DFT results

| compound | case | method | remark | result |
|---|---|---|---|---|
| dissociation of adsorbed cyclo[CH2CH2CH2CH2CH2CH] into cyclo[CH2CH2CH2CH2CHCH]* and H* on Mo(321) | - | r2SCAN+rVV10//rev-vdW-DF2 | not checked against measurements | energy of reaction with all species adsorbed separately -0.66 eV |
| Mo(NH2)Cl4* dissociation to Mo(NH2)Cl3* and Cl* on the Mo/N termination of β-Mo2N(001) | - | optB88-vdW//rev-vdW-DF2 | this method puts whole depositions too far uphill | energy of reaction with all species adsorbed separately -0.70 eV |
| CH2C(O)CHCO* + O* → CHC(O)CHCO* + OH* step on the (10-11) surface of Ru | - | optB88-vdW//rev-vdW-DF2 | not checked against measurements | energy of reaction with all species adsorbed separately 0.80 eV |
| CHCHCO* → CCHCO* + H* on Ni(111) | - | r2SCAN+rVV10//rev-vdW-DF2 | not checked against measurements | energy of reaction with all species adsorbed separately 0.12 eV |
| a-Al2O3 with a surface OH coverage of 7.2 per nm² | reaction O-H* + Hf(MeCp)2Me2 → O-Hf(MeCp)Me2* + MeCpH (Hf(MeCp)2Me2 = dimethylbis(methylcyclopentadienyl)hafnium), 2.22 nm² cell | rev-vdW-DF2//r2SCAN+rVV10 | not checked against measurements; one patch of a glass that a learned potential made; the slab has a lower form | final-state energy with products adsorbed, relative to reactants at infinite separation -0.86 eV; reaction energy from the separated reactants to the separated products -0.29 eV; product desorption energy 0.57 eV |
| SiHCl2* → SiCl2* + H* on Cu(111) | - | rev-vdW-DF2 | not checked against measurements | energy of reaction with all species adsorbed separately -0.04 eV |
| SiOC(CH3)(CHC(CH3)(O))* → acac* + Si* on the Co(0001) surface | acac: acetylacetonate | RPBE//rev-vdW-DF2 | not checked against measurements | energy of reaction with all species adsorbed separately 0.42 eV |
| 2×1-reconstructed Si(100) with both atoms of each dimer terminated by one H apiece | reaction SiH3(NSi2H6) → SiH3* + NSi2H6* (opening one of the surface's Si-Si bonds), 1.18 nm² cell | optB88-vdW//r2SCAN+rVV10 | not checked against measurements | final-state energy with products adsorbed, relative to reactants at infinite separation -0.25 eV |
| the reaction Ti(N(CH3)2)3(Cp)* → Ti(cyclo[CCHCHCHCH])(N(CH3)2)3* + H* on Si-terminated C54-TiSi2(111) | - | optB88-vdW//rev-vdW-DF2 | this method puts whole depositions too far uphill; the surface itself rearranges | energy of reaction with all species adsorbed separately 0.07 eV |
| OH-terminated amorphous SiO2 (4.1 OH/nm²) | reaction O-H* + (O)2WCl3* → (O)3WCl2* + HCl (later ligand exchange; following O-H* + WCl5 → O-WCl4* + HCl and then O-H* + O-WCl4* → (O)2WCl3* + HCl; the grafted W is bonded to two O of the surface), 1.45 nm² cell | r2SCAN+rVV10 | not checked against measurements; may be largely strain; one patch of a glass that a learned potential made | ΔE to the non-interacting products (reaction energy) 1.21 eV; energy change of reaction up to the adsorbed products 0.82 eV; E_des of the gaseous product 0.40 eV |
| a-HfO2 with a surface OH coverage of 6.7 per nm² | reaction [C4H9S]* + HfCp2Cl2 → Cl* + [C4H9S]Hf(C5H5)2Cl (HfCp2Cl2 = dichlorobis(cyclopentadienyl)hafnium) at a full inhibitor layer of butanethiol (bound by BuSH + OH* → C4H9S* + H2O; 3.3 per nm²), less one molecule per cell,, 1.19 nm² cell | HSE06-D3(BJ)//r2SCAN+rVV10 | not checked against measurements; in the adsorbed product the ligand only bridges to the surface; one patch of a glass that a learned potential made | final-state energy with products adsorbed, relative to reactants at infinite separation -0.47 eV |
| bare (110) face of tungsten | reaction [C4H7O]* + Mo(CO)6 → [C4H7O]Mo(CO)5* + CO at a full inhibitor layer of butanal (bound by butanal → C4H7O* + ½ H2; 4.0 per nm²), 1.48 nm² cell | rev-vdW-DF2//r2SCAN+rVV10 | not checked against measurements; the separated products may be too high | reaction energy from the separated reactants to the separated products 1.59 eV |
| reaction Sc(Me-amd)Cp2* + H* → ScCp2* + HMe-amd* on Al/Sc-terminated Al3Sc(111) | HMe-amd: N,N'-dimethylacetamidine, Me-amd: N,N'-dimethylacetamidinate | r2SCAN+rVV10//rev-vdW-DF2 | this method puts whole depositions too far uphill | energy of reaction with all species adsorbed separately 0.06 eV |
| Ir(111) surface, no adsorbates or surface termination groups | reaction SiH2Cl2 → SiH2Cl* + Cl* (dissociative adsorption), 1.02 nm² cell | r2SCAN+rVV10 | not checked against measurements; other bonds change too | E(product) − E(separated reactants) -2.68 eV |
| Si0.5Ge0.5(100) (2×1) reconstruction with one F on each atom of the dimers | etch step (*Ge)(*GeF)(*Si)SiF → the surface without it + SiF2(g) (SiF2 leaving, with its neighbour's F), at a site where one Si atom starts bonded to F at 1.59, Si at 2.36, Ge at 2.39, Ge at 2.47 Å, 1.22 nm² cell | rev-vdW-DF2//r2SCAN+rVV10 | r2SCAN+rVV10 missed its lab check on desorption; for the first to leave a perfect terrace; one random arrangement of the alloy; other bonds change too | ΔE_r for forming the separated products 2.23 eV |
| decomposition of CH3OH* to CH3* + OH* on the Si-terminated (10-11) facet of hexagonal-phase MoSi2 | - | optB88-vdW//rev-vdW-DF2 | not checked against measurements | energy of reaction with all species adsorbed separately -1.76 eV |
| step c-[CH(O)CH2CH2CHCHCH2CH2CH](ad) → cod(ad) + O(ad) on the (211) facet of Rh | cod: 1,5-cyclooctadiene | optB88-vdW//rev-vdW-DF2 | not checked against measurements | energy of reaction with all species adsorbed separately -0.83 eV |
| reaction Ti(CH3CH(CH3)O)4(NH2)* → Ti(CH3CH(CH3)OH)(CH3CH(CH3)O)3(NH)* on N/Ti-terminated TiN(100) | - | r2SCAN+rVV10//rev-vdW-DF2 | this method puts whole depositions too far uphill | energy of reaction with all species adsorbed separately 1.48 eV |
| surface reaction BO(ads) → B(ads) + O(ads) on Ni/Si-terminated NiSi(111) | - | r2SCAN+rVV10//rev-vdW-DF2 | not checked against measurements | energy of reaction with all species adsorbed separately -0.05 eV |
| reaction CH3C(CH2)CH2* → tmm* + H* on N-terminated ε-TaN(10-11) | tmm: trimethylenemethane | optB88-vdW//rev-vdW-DF2 | not checked against measurements | energy of reaction with all species adsorbed separately -0.86 eV |
| reaction Al(CH3CH(CH2)CH3)3I* → Al(CH3CH(CH2)CH3)2I* + CH3CH(CH2)CH3* on Al-terminated θ-CuAl2(001) | - | rev-vdW-DF2 | this method puts whole depositions too far uphill | energy of reaction with all species adsorbed separately -0.46 eV |
| SiCl2CH3* → SiClCH3* + Cl* on Co/Si-terminated CoSi(100) | - | rev-vdW-DF2 | not checked against measurements | energy of reaction with all species adsorbed separately 0.03 eV |
| reaction Rh(acac)3* → Rh(CH3C(O)CC(CH3)O)(acac)2* + H* on Al/Rh-terminated RhAl(110) | acac: acetylacetonate | RPBE//rev-vdW-DF2 | this method puts whole depositions too far uphill; the surface itself rearranges; close to its periodic image, so may depend on the cell's size | energy of reaction with all species adsorbed separately -0.88 eV |
| amorphous Si44N62H26 (a model of SiN:H at 20 at.% H concentration) | reaction Si-H + H2O → Si-OH + H2 of one molecule with one Si-H bond, at one 1.47 Å bond picked as typical, with the attacked Si bonded to 1 H and 3 N, and the leaving H to 1 Si | PBE0-D3(BJ) on r2SCAN+rVV10 geometries | the same calculation in r2SCAN+rVV10 missed its lab check on reaction energies; the glass is a bond-switching model | reaction energy E_rxn (w.r.t. the isolated molecule and bare glass, by-product outgassed, negative if downhill) -0.97 eV |
| scission of the bond between Al and N(CH3)2 in Al(N(CH3)2)2(acac)* giving Al(N(CH3)2)(acac)* + N(CH3)2* on the Al/Co-terminated CoAl(110) slab | acac: acetylacetonate | rev-vdW-DF2 | this method puts whole depositions too far uphill | energy of reaction with all species adsorbed separately -0.16 eV |
| reaction BC* → B* + C* on Si-terminated MnP-type RhSi(011) (axes b < a < c) | - | r2SCAN+rVV10//rev-vdW-DF2 | not checked against measurements | energy of reaction with all species adsorbed separately 1.14 eV |
| surface reaction SiFN(CH3)2_ads → N(CH3)2_ads + SiF_ads on TaSi2(10-12), Si termination | - | rev-vdW-DF2 | not checked against measurements | energy of reaction with all species adsorbed separately -0.19 eV |
| amorphous Si3N4 with 4.3 NH2 and 4.3 NH per nm² | reaction N-[C2H6ClSi]* + MoO2Cl2 → N-MoOCl2(O[C2H6ClSi])* at a full inhibitor layer of dichlorodimethylsilane (bound by SiMe2Cl2 + H* → SiC2H6Cl* + HCl; 2.6 per nm²), 1.16 nm² cell | r2SCAN+rVV10 | not checked against measurements; its edge-sharing tetrahedra may be unusually reactive; one patch of a glass that a learned potential made; the slab has a lower form | final-state energy with products adsorbed, relative to reactants at infinite separation -0.65 eV |